First-principles data

compound, system, functional, remark, "binding energy of the Ti 2p3/2 photoemission line (zero at the Fermi level, calibrated using one measured line) [eV]"
pristine TiN(100), "surface Ti atom (bonded to 5 N, and to 2 C of the adsorbate; 0.1 Å below the adsorbate-free surface's top heavy atom) beside intact adsorbed C2H4, coverage 0.86 per nm²", r2SCAN ΔSCF on r2SCAN+rVV10 geometries, "its lab check passed, but had no case like this; its calibration, in a metal, may not carry over", 454.79
bare (001) surface of C54-TiSi2, "surface Ti atom (bonded to 8 Si, and to N of the adsorbate; 0.1 Å above the adsorbate-free surface's top heavy atom) beside intact adsorbed HNMe2, coverage 0.64 per nm²", r2SCAN ΔSCF on r2SCAN+rVV10 geometries, "its lab check passed, but had no case like this; the thin slab distorts; the surface is metastable, as it has a lower form; its calibration, in a metal, may not carry over", 454.05